First-principles data

Compound	Space group	Functional	Calculated band gap [eV]
Al$_4$SiGe$_3$P$_4$	Cm	DD-r²SCANH	1.4